First-principles data

compound	space group	case	method	lowest Γ-point phonon frequency excluding acoustic modes (imaginary reported as negative) [cm^-1]
NiGe	P4/nmm, tetragonal	-1.5% biaxial strain in the (110) plane	PBEsol	121.1